Simulation summary

the gas-phase dissociative electron attachment e⁻ + NbCl5(NH3) → NbCl4(NH3)⁻ + Cl
functional: B2GP-PLYP-D3(BJ)//ωB97X-D3(BJ)
remark: not checked against measurements
thermochemical onset at 0 K: 0.89 eV

gaseous InBr3(NMe3)
functional: PBE0-D3(BJ)
electric dipole moment: 6.13 D
energy of the highest-lying occupied molecular orbital: -8.01 eV
theoretical ε_LUMO − ε_HOMO: 6.21 eV
zero-point vibrational energy (ZPVE): 330.6 kJ mol⁻¹
molar entropy under standard conditions of pressure, 298 K: 482 J/(mol K)
harmonic wavenumber of the most intense infrared absorption: 3035 cm⁻¹

surface reaction cyclo[C(CH2CH3)(O)CCCCH](a) → CH3CH2C(C)(O)CHCC(a) on the Ru(10-15) facet
functional: rev-vdW-DF2
remark: this method missed its lab check; the barrier may be too low, as DFT didn't follow the whole path
forward barrier E_a,fwd, referenced to the adsorbed reactant: 0.27 eV

N_O at the 180° domain wall on (010) in polar orthorhombic HfO2 (space group Pca2_1), tetragonal mode in phase across the wall, in-register polar layers, -1 charge state, defect position (0.25, 0.75, 0.25) in nonpolar parent cell units, O site of coordination number 3, one defect every 53 Å² of wall
functional: PBEsol on r²SCAN+rVV10 geometries
remark: not checked against measurements; the wall is held partway through a step, so it depends on the defects' spacing; uncorrected for its images' field, which can attract the wall
defect-to-DW binding energy (positive means attraction): 0.181 eV

pristine surface of amorphous Al2O3, surface Al atom (bonded to 3 O, and to O of the adsorbate; 0.6 Å below the adsorbate-free surface's top heavy atom) beside reacted H2O (split into OH (on Al) and H (on O)), θ = 0.90 nm⁻²
functional: r²SCAN ΔSCF on r²SCAN+rVV10 geometries
remark: one small patch, and a learned potential made the glass; other products may be lower
Al 2p3/2 chemical shift referenced to the substrate's own Al 2p3/2 line: 0.16 eV
initial-state contribution to the Al 2p3/2 core-level shift relative to the substrate peak: -0.27 eV
relaxation contribution to the Al 2p3/2 chemical shift with respect to the substrate peak: 0.43 eV

β-silicon nitride, C–Ge defect pair (C_N–Ge_Si), charge +1, C1 symmetry, atom: the defect's C, with 1 N, 2 Si and 1 Ge as neighbours
functional: r²SCAN
Einstein wavenumber ν̃_E in the stiffest direction with the remaining atoms held fixed: 820 cm⁻¹
single-atom vibrational frequency along the axis of intermediate stiffness with all other atoms frozen: 805 cm⁻¹
Einstein wavenumber along the softest principal axis (all other atoms fixed): 562 cm⁻¹

aqueous-phase reaction between HF and GeH4 forming GeH3F and H2, 1 M undissociated species in pure water, implicit solvent only
functional: ωB97M-V/C-PCM//B3LYP-D4
remark: checked against only a few measurements
reaction Gibbs energy Δ_rG at 25 °C: -28.6 kJ mol⁻¹

amorphous Hf2Si2O5N2, reaction Si-O + H2O → Si-OH + H-O of one molecule with one Si-O bond, at one 1.59 Å bond picked as typical, with the attacked Si bonded to 4 O, and the leaving O to 1 Si and 1 Hf at an angle of 129° to the bond, in the product
functional: r²SCAN+rVV10
remark: a learned potential made the glass; other bonds change too; the attacked bond doesn't fully break
Si–O distance for the scissile bond (attacked to departing atom): 1.76 Å
d(Si–O) between the attacked atom and the O from the molecule: 1.76 Å
interatomic distance between the reacting molecule's O and the migrating H: 3.10 Å
separation between the departing oxygen and the hydrogen being transferred: 0.97 Å

amorphous InGaZnO4, O atom (bonded to 1 In and 2 Ga; 2.81 Å from the defect) at an O vacancy holding one H (charge -1; as H on metal; the missing O was bonded to 2 In and 1 Ga; nearest metals In at 1.9 Å, In at 2.5 Å, Ga at 3.1 Å, Ga at 3.7 Å and Ga at 3.8 Å)
functional: r²SCAN
remark: not checked against measurements; a learned potential made the glass; it may ionize in a larger cell; metals trap two of the electrons, and in HSE06 such forms are almost never as stable as charge +1; without the cell's charged background, about 0.2 eV higher per unit of positive charge; with the core hole its sign may differ
initial-state O 1s binding energy relative to the average for oxygen in the defect-free film: -0.30 eV
ΔE_B(O 1s, initial state) with respect to the same site in the defect-free cell: -0.05 eV

free pair of neutral nickel and gallium atoms, lowest state identified, spin-unrestricted SCF
functional: scalar-relativistic LDA
remark: unlike r2SCAN's
net number of unpaired electrons at 1 Å: 1

diamond (carbon), Cd on a lattice site, lowest-energy configuration for each charge state
functional: HSE06
change in defect formation energy at -1.5% volumetric strain under hydrostatic deformation, charge state 0: 665 meV
change in defect formation energy at +1.5% volumetric strain under hydrostatic deformation, charge state 0: -649 meV
formation energy shift for q = 0 under -2% in-plane biaxial strain on (001), energetically preferred orientation: 1369 meV
formation energy shift for q = 0 under +2% in-plane biaxial strain on (001), energetically preferred orientation: -1630 meV
ΔE_form (-1% strain, uniaxial stress ∥ [110], q = 0, most stable orientation): 333 meV

Cu single atom on defective free-standing 1H-WSe2 monolayer with a four-atom vacancy (1 W + 3 neighbouring Se) cut from the upper side, saddle-point geometry for through-sheet diffusion
functional: r²SCAN+rVV10
ΔE_def(sheet): 0.73 eV

reaction HfO⁺(g) → Hf⁺(g) + O(g)
functional: ωB97M-V//ωB97X-D3(BJ)
remark: not checked against measurements; includes a large, rough spin-orbit shift; spin-contaminated; an atom's spin-orbit lowering may be too small
fragmentation energy at 0 K: 6.67 eV

epitaxial two-monolayer Pd film constrained to the in-plane lattice of its W(110) substrate
functional: PBEsol
remark: the added element's arrangement is assumed
WF: 5.34 eV

Ru(cyclo[CCHCHCHCHCH]) adsorbed on Ru/Si-terminated CsCl-type RuSi(110)
functional: r²SCAN+rVV10//rev-vdW-DF2
remark: the same calculation in rev-vdW-DF2 missed its lab check
formation energy (reference species: Ru(s), CH4(g), H2(g)): 8.15 eV

Al(CH3)3Cl* + Rh(PF3)2* → Rh(CH3)(PF3)2* + Al(CH3)2Cl* on Rh(211)
functional: harmonic transition-state theory on r²SCAN+rVV10//rev-vdW-DF2
remark: the same calculation in rev-vdW-DF2 missed its lab check on barriers; only an estimate, as no saddle converged; the slab's lower magnetic state isn't used
base-10 logarithm of the per-site reverse rate constant in s⁻¹ at 300 °C and unit coverages: -5.3

layer of CH3 adsorbed on the silicon-terminated (021) face of ZrSi2 (indexed with c < a < b), A = 0.92 nm²
functional: optB88-vdW//rev-vdW-DF2
remark: not checked against measurements
mean adsorption energy per adsorbate at 1.1 per nm² (negative values mean binding): -2.76 eV
mean adsorption energy per adsorbate at 2.2 per nm² (negative values mean binding): -2.71 eV
mean adsorption energy per adsorbate at 3.3 per nm² (negative values mean binding): -2.63 eV
mean adsorption energy per adsorbate at 5.5 per nm² (negative values mean binding): -2.44 eV
mean adsorption energy per adsorbate at 6.6 per nm² (negative values mean binding): -2.36 eV
mean adsorption energy per adsorbate at 7.6 per nm² (negative values mean binding): -2.22 eV

BBB_ads → B2_ads + B_ads on silicon-terminated NbSi2(10-12)
functional: harmonic transition-state theory on r²SCAN+rVV10//rev-vdW-DF2
remark: the same calculation in rev-vdW-DF2 missed its lab check on barriers; the saddle has no imaginary mode on a rigid slab; the surface itself rearranges
base-10 logarithm of the per-site reverse rate constant in s⁻¹ at 300 °C and unit coverages: 8.3

monoclinic hafnium dioxide, F–N defect pair (F_O–N_O), lowest-energy configuration for each charge state
functional: HSE06
remark: the pair may not be bound; the supercell may bias an open shell's anisotropy; not checked against measurements
biaxial strain coefficient of the formation energy ((001) plane, tensile strain positive) in charge state +3, Fermi energy at the valence-band maximum: -19 meV/%
strain derivative of the defect formation energy under uniaxial tension along [100], charge state +3, Fermi level at the VBM: 48 meV/%

reaction Ta(Cp)* → Ta(cyclo[CCHCHCHCH])* + H* on Si-terminated TaSi2(10-12)
functional: rev-vdW-DF2
C-H bond length in the transition state (breaking bond): 1.68 Å
imaginary frequency of the transition state (magnitude, rigid slab): 938 cm⁻¹
net Bader charge of the adsorbate at the transition state: 0.10 e
zero-point energy correction to the forward activation energy: -0.19 eV

a-GaZnO (Ga:Zn = 1:1), O atom (bonded to 2 Ga and 1 Zn; 3.43 Å from the defect) at an O vacancy holding two H (charge +2; as one H on metal and a hydroxyl; the missing O was bonded to 2 Ga and 2 Zn; nearest metals Ga at 1.8 Å, Zn at 2.6 Å, Zn at 2.9 Å, Ga at 3.0 Å and Zn at 3.1 Å)
functional: LAK on r²SCAN geometries
remark: such values missed their lab check; a learned potential made the glass
¹⁷O C_Q: 6.44 MHz

rutile titania, Ga atom occupying a Ti lattice site, charge state -1
functional: r²SCAN
average Bader charge of 6 O atoms 2.0 Å from the defect center: -1.18 e
average Bader charge of 2 Ti atoms 3.0 Å from the defect center: 2.35 e
average Bader charge of 4 O atoms 3.5 Å from the defect center: -1.18 e
average Bader charge of 4 Ti atoms 3.5 Å from the defect center: 2.34 e

monolayer InSe on a polar monolayer of α-In2Se3-type Al2Te3, 1×1 on 1×1 cells, the polar layer strained to fit, the polar layer's dipole away from InSe, which lies on its sixfold side
functional: r²SCAN+rVV10
remark: not checked against measurements
ΔE_C (InSe − polar layer): 0.465 eV
conduction band minimum of InSe relative to the vacuum level below the polar layer: -2.689 eV

Pb (space group Fm-3m), A step (close-packed, with a square microfacet) on the (111) surface, unreconstructed, one layer high, from the vicinal (223) surface with terraces 14.1 Å wide
functional: LDA on rescaled PBEsol geometries
remark: rough, as it depends on the slab's thickness; such dipoles came out smaller than the few measured ones
electric dipole moment of one repeat length of step (positive for work function change ΔΦ < 0): -0.022 D